Calculated properties

| Crystal | Case | Method | Remark | Bader charge on the reacting W atom in the transition state [e] | Bader charge on the reacting C atom in the transition state [e] | Bader charge on the reacting H atom in the transition state [e] |
|---|---|---|---|---|---|---|
| pristine W(110) | reaction Y(MeCp)3 → C18H20Y* + H* (by C-H scission; Y(MeCp)3 = tris(methylcyclopentadienyl)yttrium) at a full inhibitor layer of aniline (bound by aniline → C6H6N* + ½ H2; 2.7 per nm²), less one molecule per cell,, in-plane cell area 1.48 nm² | r²SCAN+rVV10 | an unconfirmed saddle | 0.23 | -0.40 | -0.13 |